According to MACE-MPA-0 (machine-learned potential), KFeSSe (Cc) (+1.2% biaxial strain in the (001) plane) (remark: not the ground state) has an energy difference ΔE with respect to the unstrained lattice of 0.776 meV atom⁻¹ and a mean in-plane stress σ$_∥$ (positive = tensile) of 0.392 GPa.